Calculated properties

Crystal & Space group & Method & Total (electronic + ionic) dielectric constant \\
\hline
CdCl & No. 12 & r2SCAN+rVV10 & 11.3 \\
GaGe2P & No. 160 & DFT-HSE06 & 13.1 \\